Simulation summary

- tetragonal Al₂CoCu in P4/mmm: PBEsol volume 12.1 Å³/atom
- hexagonal AuScSi in P-6m2: PBEsol formation energy -0.83 eV/atom
- orthorhombic MoSi₆W₂ (001) in C222, 13.2 Å film: r²SCAN+rVV10 work function 4.27 eV
- rhombohedral Li₂NbO₆Ta in R3: PBEsol formation energy -2.79 eV/atom
- zinc-blende ZnS in F-43m, (110) surface, 3.9 Å film: HSE06@PBE calculated band gap 4.01 eV; vs measured: bulk ZnS (cubic, F-43m): band gap = 3.68 eV (298 K)
- CuPt-ordered AsGa₂Sb, neutral H interstitial defect (Hᵢ), 28-atom cell, from the pure elements: MACE-MPA-0 (machine-learned potential) formation energy 0.87 eV
- cubic PdSe₂ (palladium diselenide) in Pa-3, neutral Se monovacancy (VSe), 24-atom cell: PBEsol mean outward shift of the defect site's first shell of neighbours -0.003 Å, largest shift of a host atom 0.210 Å
- hexagonal MoNbSe₂Te₂ in P-6m2, Bi substitutional on Te (BiTe), 1 in 8: SevenNet-l3i5 (machine-learned potential) (remark: doubtful: it includes the strain energy of another functional's geometry) substitution energy 0.79 eV
- Y2Mn2AlSb in Amm2: r2SCAN net magnetic moment 1.18 μB/atom
- Al₅GaN₆, film, in (10-10) orientation,, about 9 Å thick ({11-20} on the underlying hexagonal axes), with Sc for the outermost Al: optB88-vdW ionization energy 4.05 eV
- rhombohedral chromic sulfide, P substitutional on S (PS), 1 in 18: r2SCAN substitution energy 1.95 eV
- K2ZrO3 in Pnma, Rb-on-K substitution, 1 out of 8: MACE-MPA-0+D3(BJ) (machine-learned potential) substitution energy 0.15 eV
- tetragonal AsIn₃P₂ (100) in I-4m2, 8.5 Å film: PBE mean distance to the nearest neighbour 2.571 Å, distance between the film's outermost nuclei 6.983 Å, shortest distance between two atoms 2.542 Å
- tetragonal CNZr₂ in P4/mmm: optB86b-vdW density of states within about 0.4 eV of the Fermi level 0.246 states/eV per atom
- rhombohedral AlInNSb in R3m, Si substitutional on N (SiN), 1 in 7: LDA substitution energy 0.67 eV
- orthorhombic NbO₄W (100) in Cmmm, 10.4 Å film: LDA surface energy 1.90 J/m2
- In2Ga2AlAs5 in R3m, neutral Al-on-As antisite (next to 1 Al and 3 In), 40-atom cell, from the pure elements: revPBE (remark: doubtful: it includes the strain energy of another functional's geometry) formation energy 2.27 eV
- cubic BaMgO₆SrTe in F-43m, N substitutional on O (NO), 8.33% N: PBEsol (remark: doubtful) largest spin moment on one atom 0.510 μB
- monoclinic MoS₄W in Pm, isolated sheet, 1 layer: optB88-vdW ionization energy 6.04 eV
- rhombohedral FPPb₂ (11-20) in R-3m, 8.3 Å film: LDA (remark: doubtful: it includes the strain energy of another functional's geometry) surface energy 0.52 J/m2
- ScCdInO4 in R3m, (11-20) surface, 3.4 Å film: r2SCAN surface energy 0.97 J/m2
- rhombohedral Al₃InO₆ in R3, neutral In monovacancy (VIn), 40-atom cell, from the pure elements: PBEsol formation energy 7.85 eV
- antifluorite sodium monosulfide (110), 9.3 Å film: PBE ionization energy 4.56 eV
- SnSi4C3Ge2 in Cm, P substituting for Ge (site 2 of 2), 1 in 6: PET-OMat-S (machine-learned potential) substitution energy -0.97 eV
- monoclinic GeSi₉ in Cm, neutral interstitial Si (Siᵢ), 30-atom cell: PBE largest shift of a host atom 0.205 Å
- trigonal AlB₂N₃ (11-20) in P3m1, 8.2 Å film: HSE06@PBE electron affinity 2.57 eV
- ZrO2, (100) film, about 8 Å thick, with S for the outermost O: PBEsol electron affinity 5.23 eV
- rhombohedral lithium metaniobate (11-20) in R3c, 10.3 Å film: LDA electron affinity 4.16 eV; vs measured: LiNbO3 (R3c): electron affinity = 1.5 eV
- Pb4S2TeSe in Fmm2: MACE-MPA-0 (machine-learned potential) highest zone-centre vibration of the computed cell 174.7 cm⁻¹, energy of mixing from Pb2STe and Pb2SSe in the Pmm2 structure 8.305 meV/atom
- trigonal Cd₆SSe₅ in P3m1, neutral Cd monovacancy (VCd) (site 6 of 6), 36-atom cell, from the pure elements: PBEsol formation energy 3.36 eV
- tetragonal Ru₂TaTi in P4/mmm: PBE formation energy -0.54 eV/atom
- trigonal Ge₂SbScTe₅ in P3m1: r²SCAN+rVV10 formation energy -0.44 eV/atom